Computed values

scalar-relativistic CCSD(T) run on free pair of neutral gallium and zirconium atoms, lowest state found, classical two-body scattering using the repulsive portion of V(R), COM collision energy (remark: not checked against measurements; less sure, as one determinant describes the pair poorly) finished: momentum-transport cross section for collisions at 100 eV = 4.28 Å², momentum-transport cross section for collisions at 300 eV = 2.61 Å², momentum-transport cross section for collisions at 1000 eV = 1.42 Å², momentum-transport cross section for collisions at 3000 eV = 0.761 Å²
transition-state theory on r2SCAN-D4//PBE0-D3(BJ) run on gas-phase reaction InMe2(OiPr) → InMe2(OH) + propene (remark: not checked against measurements) finished: log10 k∞ (s⁻¹) at 200 °C = -12.6, log10 k∞ (s⁻¹) at 300 °C = -8.0, log10 k∞ (s⁻¹) at 400 °C = -4.7
HSE06 (partly with r2SCAN force constants) + T-matrix and Boltzmann transport run on gallium nitride, Al-on-Ga substitution, defect charge q = 0, orientation-averaged (remark: the same calculation in r2SCAN missed its lab check) finished: lattice thermal conductivity (LTC) with 1 × 10^17 defects/cm^3 at T = 300 K = 238 W/m-K, lattice thermal conductivity at 300 K for a defect concentration of 1 × 10¹⁸ cm⁻³ = 237 W/m-K, phonon thermal conductivity at 300 K and a defect density of 1 × 10¹⁹ cm⁻³ = 227 W/m-K, 300 K lattice thermal conductivity at a defect density of 1E20 cm-3 = 177 W/m-K, κ_ph (T = 300 K, n_def = 1 × 10²¹ cm⁻³) = 95.6 W/m-K
PBEsol (partly with r2SCAN force constants) + T-matrix and Boltzmann transport run on gallium phosphide, W-on-Ga substitution, -1 charge state, 1 × 10²⁰ defects per cm³, excluding phonon scattering by free carriers (remark: the same calculation in r2SCAN missed its lab check on dopants that give free carriers; from a small supercell, whose images affect the defect strongly) finished: mean inverse phonon lifetime at 0.5 THz from the defect mass difference alone = 0.032 ns⁻¹, mean inverse phonon lifetime at 1 THz from the defect mass difference alone = 0.78 ns⁻¹, mean inverse phonon lifetime at 1.5 THz from the defect mass difference alone = 11 ns⁻¹, mean inverse phonon lifetime at 2 THz from the defect mass difference alone = 130 ns⁻¹, mean inverse phonon lifetime at 3 THz from the defect mass difference alone = 27 ns⁻¹